Simulation summary

Neutral V_Al (3-fold site) in Sr5InAl8 (R-3m, rhombohedral) (28 atoms/cell) was studied in r2SCAN, where its average outward displacement of the defect's nearest neighbors equals -0.059 Å and its largest host-atom relaxation distance equals 0.159 Å.
Within PBEsol, neutral V_Cl (site 1 of 2) in LiAg2BiCl6 (R3, rhombohedral) (30 atoms/cell) is found to have an average outward displacement of the defect's nearest neighbors of -0.070 Å and a largest host-atom relaxation distance of 0.457 Å.
Neutral V_Sb (site 3 of 3) in In8P3As2Sb3 (Cm, monoclinic) (48 atoms/cell) was studied in PBEsol, where its average outward displacement of the defect's nearest neighbors equals -0.419 Å and its largest host-atom relaxation distance equals 0.669 Å.
Within r2SCAN, a neutral Ti-on-W antisite in Ti2W (I4/mmm) (27-atom cell) is found to have an average outward displacement of the defect's nearest neighbors of 0.092 Å and a largest host-atom relaxation distance of 0.105 Å.
Within r2SCAN, a neutral Ni-on-Zn antisite (site 5 of 5) in Y2NiZn7 (P-4m2) (30-atom cell) is found to have an average outward displacement of the defect's nearest neighbors of -0.121 Å and a largest host-atom relaxation distance of 0.198 Å.
A neutral Co-on-Pd antisite in FeCoPdNi (P4mm) (32-atom cell) was studied in PBEsol, where its average outward displacement of the defect's nearest neighbors equals -0.046 Å and its largest host-atom relaxation distance equals 0.054 Å.
Within r2SCAN, a neutral Ti-on-W antisite in Hf2WTiC4 (R3m) (32-atom cell) is found to have an average outward displacement of the defect's nearest neighbors of 0.006 Å and a largest host-atom relaxation distance of 0.019 Å.
Within r2SCAN, neutral Pt_Cu in PtCuAl2 (Fm-3m, cubic) (32 atoms/cell) is found to have an average outward displacement of the defect's nearest neighbors of 0.015 Å and a largest host-atom relaxation distance of 0.046 Å.
Within r2SCAN, neutral V_Al (next to 6 Al and 6 Ti) in r-TiAl2 (24 atoms/cell) is found to have an average outward displacement of the defect's nearest neighbors of -0.020 Å and a largest host-atom relaxation distance of 0.047 Å.
Within r2SCAN, neutral Y_Sn in YAlSn2 (P4/mmm, tetragonal) (32 atoms/cell) is found to have an average outward displacement of the defect's nearest neighbors of 0.020 Å and a largest host-atom relaxation distance of 0.205 Å.
Neutral V_P (next to 3 Al and 1 In) in In3AlN2P2 (P3m1, trigonal) (32 atoms/cell) was studied in r2SCAN, where its average outward displacement of the defect's nearest neighbors equals -0.023 Å and its largest host-atom relaxation distance equals 0.168 Å.
Within r²SCAN+rVV10, neutral Ge_Te (site 4 of 4) in Sn2Ge3SeTe4 (Cm, monoclinic) (30 atoms/cell) is found to have an average outward displacement of the defect's nearest neighbors of -0.291 Å and a largest host-atom relaxation distance of 0.305 Å.
Within r2SCAN, neutral V_Fe in Mn2FeInN (P4/mmm, tetragonal) (30 atoms/cell) is found to have an average outward displacement of the defect's nearest neighbors of 0.044 Å and a largest host-atom relaxation distance of 0.077 Å.
Within r2SCAN, neutral V_Ga in In2GaN3 (C222_1, orthorhombic) (24 atoms/cell) is found to have an average outward displacement of the defect's nearest neighbors of 0.269 Å and a largest host-atom relaxation distance of 0.327 Å.
Within rVV10, neutral antisite vanadium on the S sublattice (site 6 of 6) in Mo3VS6Se2 (P3m1, trigonal) (36 atoms/cell) is found to have an average outward displacement of the defect's nearest neighbors of -0.118 Å and a largest host-atom relaxation distance of 0.203 Å.
Neutral V_Al (site 1 of 4) in In3Al4P2As5 (Cm, monoclinic) (42 atoms/cell) was studied in r2SCAN, where its average outward displacement of the defect's nearest neighbors equals -0.125 Å and its largest host-atom relaxation distance equals 0.283 Å.
Neutral V_Al (next to 3 As and 1 P) in GaAl3PAs3 (Amm2, orthorhombic) (64 atoms/cell) was studied in r2SCAN, where its average outward displacement of the defect's nearest neighbors equals -0.123 Å and its largest host-atom relaxation distance equals 0.168 Å.
Within r²SCAN+D3(BJ), neutral v_W (site 1 of 3) in W3VS4Se4 (Cm, monoclinic) (24 atoms/cell) is found to have an average outward displacement of the defect's nearest neighbors of 0.030 Å and a largest host-atom relaxation distance of 0.399 Å.
Neutral V_As (site 4 of 7) in InGa5AlAs7 (R3m, rhombohedral) (42 atoms/cell) was studied in r2SCAN (remark: doubtful: the cells may differ in a second way, such as a distortion that only some of them made, so their differences needn't come from the stated change), where its average outward displacement of the defect's nearest neighbors equals -0.185 Å and its largest host-atom relaxation distance equals 0.639 Å.
Neutral v_N in V2ZnN (R-3m, rhombohedral) (28 atoms/cell) was studied in r2SCAN, where its average outward displacement of the defect's nearest neighbors equals -0.084 Å and its largest host-atom relaxation distance equals 0.093 Å.
Within r2SCAN, neutral V_Ba (site 2 of 2) in KBa4Bi3O (I4/mcm, tetragonal) (36 atoms/cell) is found to have an average outward displacement of the defect's nearest neighbors of 0.737 Å and a largest host-atom relaxation distance of 0.737 Å.
Neutral v_V in V2Ir3Zn (P4/mmm, tetragonal) (24 atoms/cell) was studied in r2SCAN, where its average outward displacement of the defect's nearest neighbors equals -0.072 Å and its largest host-atom relaxation distance equals 0.263 Å.
Neutral V_In (site 3 of 4) in In2GaAlSb4 (Pm, monoclinic) (32 atoms/cell) was studied in r2SCAN, where its average outward displacement of the defect's nearest neighbors equals -0.274 Å and its largest host-atom relaxation distance equals 0.365 Å.
Neutral V_O (site 2 of 3) in potassium tantalate (C2/m, monoclinic) (30 atoms/cell) was studied in HSE06, where its average outward displacement of the defect's nearest neighbors equals 0.122 Å and its largest host-atom relaxation distance equals 0.123 Å.